Calculations on a neutral Ag vacancy (site 2 of 3) in tetragonal Sr2Ag4ZnSn3 (space group P-4m2, no. 115) (30 atoms per supercell) with r2SCAN+SOC yield a DOS within ~0.4 eV of EF of 0.451 states/eV per atom. With PBEsol, we obtain for monoclinic CoSbTe (space group P21/c, no. 14) (remark: doubtful: the average over energy may be far from the value at the Fermi level itself, and can even change the other way) a DOS within ~0.4 eV of EF of 0.357 states/eV per atom. Calculations on a neutral Zr vacancy (10-fold site) in orthorhombic ZrSb (space group Cmcm, no. 63) (Sb-rich limit, 36-atom supercell) with LDA (remark: doubtful: it includes the strain energy of another functional's geometry) yield a formation enthalpy of 1.74 eV. With r²SCAN, we obtain for Fe4Sb4Se3S (space group P1) (remark: doubtful) an electron effective mass m* of 3.74 m₀. Calculations on the (100) facet of orthorhombic KGeNO (space group Pca21, no. 29) (film thickness 11.5 Å) with HISS+SOC yield a CBM depth below vacuum of 1.58 eV. With PBEsol, we obtain for monoclinic CaPbBi2As2O12 (space group C2, no. 5) a formation energy of -1.40 eV atom⁻¹. With HSE12, we obtain for a sheet of Hf3Zr2SSe9 (space group Cm) (1 layer) a calculated band gap of 1.53 eV. Calculations on a K dopant on a Ti site in anatase (TiO2) (substituted fraction x = 1/10) with PBEsol yield an average of the 6 shortest interatomic distances from the doping site of 2.564 Å and a change in cell volume per atom of 10.61 %.